Compound, Space group, System, Method, Remark, Result
ZrNbGe2Sb2, P4mm, -3% biaxial strain in the (001) plane, r²SCAN, -, mean density of states in a window of roughly ±0.2 eV centred on E_F 0.255 states/eV per atom; energy relative to the unstrained structure 28.92 meV per atom; average in-plane stress (tensile positive) -7.918 GPa
tetragonal Ca2La4Pb2ON, "I4/mmm, tetragonal", -, HSE, -, mean density of states in a window of roughly ±0.2 eV centred on E_F 0.528 states/eV per atom
MnFe2Ni, I4/mmm, +2% biaxial strain in the (001) plane, GGA-PBEsol, doubtful, mean density of states in a window of roughly ±0.2 eV centred on E_F 1.030 states/eV per atom; average Fermi velocity 2.345 10⁵ m/s; spin polarisation in the vicinity of the Fermi level -35.08 %; largest local spin magnetic moment μ_spin 2.274 μB; energy relative to the unstrained structure 9.235 meV per atom; average in-plane stress (tensile positive) 6.522 GPa
tetragonal dimanganese phosphide, "I4/mcm, tetragonal", sheared by +1.2% between the [001] and [110] axes, optB86b-vdW, -, mean density of states in a window of roughly ±0.2 eV centred on E_F 1.206 states/eV per atom; energy relative to the unstrained structure 0.461 meV per atom; σ_shear 1.131 GPa